Simulation summary

At the DD-PBE0 on HSE06 geometries level, Fe on Ga's site next to P on N's site in wurtzite GaN (P63mc) (charge +1, spin 2, about C3v symmetry, nucleus: Fe with 3 N at 1.91 Å and 1 P at 2.22 Å, part of the defect and with the most spin) (remark: may be spin-contaminated) shows a net spin on the atom (in its Voronoi cell) of 3.532 electrons.
According to rev-vdW-DF2, the reaction Al(C2H5)3I* → Al(C2H5)3* + I* on Al-terminated D023-ZrAl3(110) (remark: this method missed its lab check; only an estimate, as no saddle converged) has an activation barrier from the adsorbed reactant of 0.69 eV.
At the HSE06-D3(BJ)//r²SCAN+rVV10 with a ωB97M-V cluster correction level, the reaction O-H* + Ti(NEtMe)4 → O-Ti(NEtMe)3* + HNEtMe (first ligand exchange) on SiO2(101) (α-cristobalite, 4.9 single silanols/nm²) (cell area 1.63 nm²) (remark: r2SCAN+rVV10 missed its lab check on barriers; a higher saddle may lie on the way; the saddle covers only a later part of the step; the saddle covers only part of the step) shows a reverse barrier (from the adsorbed products) of 0.61 eV.
At the r²SCAN-D4//ωB97X-D3(BJ) level, the gas-phase dissociative electron attachment e⁻ + SeCl(OtBu) → Se(OtBu)⁻ + Cl (remark: not checked against measurements) shows a thermochemical threshold energy at 0 K of 0.97 eV.